LDA predicts that rhombohedral Co2FeNiSe6 in R3 has an average DOS within approximately ±0.4 eV of the Fermi level of 0.699 states/eV per atom.

PBEsol gives Se substituting for Te (next to 2 Re and 1 Sn) in Re3SnS4Te4 in R3m (1 in 16) an average DOS within approximately ±0.4 eV of the Fermi level of 0.403 states/eV per atom.

HISS gives neutral O at an interstitial site in tetragonal HfPt8 in I4/mmm (27-atom cell) an average DOS within approximately ±0.4 eV of the Fermi level of 0.664 states/eV per atom.

r2SCAN gives a Pb-for-Si substitution (9-fold site) in α-Si3Ta5 (16.7% Pb) an average DOS within approximately ±0.4 eV of the Fermi level of 0.368 states/eV per atom.

r2SCAN+rVV10 predicts that trigonal Ba3CrNb2O9 in P-3m1 has an average DOS within approximately ±0.4 eV of the Fermi level of 0.139 states/eV per atom, a spin polarization near the Fermi level of -75.78 % and a maximum local spin moment of 2.381 μB.

HSE06 predicts that Fe6BSi2 in P31m has an average DOS within approximately ±0.4 eV of the Fermi level of 0.271 states/eV per atom, a spin polarization near the Fermi level of -46.50 % and a maximum local spin moment of 2.687 μB.

PBEsol gives hexagonal In2Ni6SbSn in P-6m2 an average DOS within approximately ±0.4 eV of the Fermi level of 0.636 states/eV per atom.

r2SCAN+D3(BJ) gives monoclinic ordered PtSe1.5Te0.5 in Pm an average DOS within approximately ±0.4 eV of the Fermi level of 0.282 states/eV per atom.

PBEsol gives tetragonal Al6Ga2Sr in P4/mmm an average DOS within approximately ±0.4 eV of the Fermi level of 0.412 states/eV per atom.

HSE06 gives W substituting for Hf (site 3 of 3) in Hf6VCN6 in I4/mmm (16.7% W) an average DOS within approximately ±0.4 eV of the Fermi level of 0.295 states/eV per atom.

HSE06+D3(BJ) predicts that the neutral S vacancy (site 6 of 8) in rhombohedral Nb2S8TaW in R3m (36-atom cell) has an average DOS within approximately ±0.4 eV of the Fermi level of 0.380 states/eV per atom.

SG4 predicts that a neutral Ge-on-Ag antisite (site 1 of 2) in tetragonal Ag2GaGeTe4 in I-4 (32-atom cell) has an average DOS within approximately ±0.4 eV of the Fermi level of 0.332 states/eV per atom.

TM predicts that trigonal ordered HfTe1.75S0.25 in P3m1 has an average DOS within approximately ±0.4 eV of the Fermi level of 0.218 states/eV per atom.

vdW-DF-cx gives a Ti-for-Nb substitution (next to 4 Ge, 4 Nb, 4 Ni and 1 Si) in tetragonal GeNb2Ni2Si in P4mm (1 in 8) an average DOS within approximately ±0.4 eV of the Fermi level of 0.725 states/eV per atom.

r2SCAN+SOC predicts that a P-for-Se substitution (next to 3 Cu and 1 Ti) in tetragonal Cu6GeSe8Ti in I-4m2 (1 in 16) has an average DOS within approximately ±0.4 eV of the Fermi level of 0.559 states/eV per atom.

r2SCAN gives a Ba-for-Ti substitution (site 2 of 2) in D024 Pd3Ti in P63/mmc (1 in 12) (remark: doubtful: the average over energy may be far from the value at the Fermi level itself, and can even change the other way) an average DOS within approximately ±0.4 eV of the Fermi level of 0.283 states/eV per atom.